We ran hybrid DFT (HSE06) on ZrPd5Ag2 in I4/mmm, #139 and found that its D(E) averaged from about 0.2 eV below to about 0.2 eV above E_F is 0.298 states/eV per atom.
We ran GAM on the (100) surface of Ni2AuZn in Pmmn (4.2 Å film) and found that its D(E) averaged from about 0.2 eV below to about 0.2 eV above E_F is 1.341 states/eV per atom.
When Sc2SbSe(11-20) in P-6m2, #187 (9.8-Å-thick slab) is calculated with DFT-PBEsol, the D(E) averaged from about 0.2 eV below to about 0.2 eV above E_F is 0.496 states/eV per atom.
We ran DFT (r2SCAN) on Hf6N5(110) in C2/m, #12 (4.6-Å-thick slab) and found that its D(E) averaged from about 0.2 eV below to about 0.2 eV above E_F is 0.533 states/eV per atom.
We ran DFT-PBEsol on Pd2AuSn4 in R-3m and found that its D(E) averaged from about 0.2 eV below to about 0.2 eV above E_F is 0.342 states/eV per atom, its modulus of rigidity (Hill average) is 27.41 GPa, its isotropic Young's modulus in the Voigt–Reuss–Hill (VRH) scheme is 75.25 GPa, its c11 is 126.7 GPa, its c12 is 88.05 GPa and its c13 is 73.07 GPa.
When a freestanding sheet of Ti3Se2 in I4/mmm, #139 (layer number N = 1) is calculated with rVV10, the D(E) averaged from about 0.2 eV below to about 0.2 eV above E_F is 0.517 states/eV per atom.
When the (311) surface of Cr in Im-3m (8.9 Å film) is calculated with hybrid DFT (HSE06), the D(E) averaged from about 0.2 eV below to about 0.2 eV above E_F is 0.468 states/eV per atom.
We ran hybrid DFT (HSE06) on the (001) surface of Nb2Sn3 in Cmce (14.2 Å film) and found that its D(E) averaged from about 0.2 eV below to about 0.2 eV above E_F is 0.453 states/eV per atom.
We ran DFT (r2SCAN) on HfZrPd4In2 in P-6m2, #187 and found that its D(E) averaged from about 0.2 eV below to about 0.2 eV above E_F is 0.560 states/eV per atom.
When TiW2NbO8(010) in Imm2, #44 (10.3-Å-thick slab) is calculated with TM, the D(E) averaged from about 0.2 eV below to about 0.2 eV above E_F is 0.422 states/eV per atom.
We ran r2SCAN+SOC on HfMoAs(10-10) in P-62m, #189 (12.2-Å-thick slab) and found that its D(E) averaged from about 0.2 eV below to about 0.2 eV above E_F is 0.539 states/eV per atom.
We ran r2SCAN+rVV10 on NiWP2(10-10) in P63/mmc, #194 (8.6-Å-thick slab) and found that its D(E) averaged from about 0.2 eV below to about 0.2 eV above E_F is 0.543 states/eV per atom.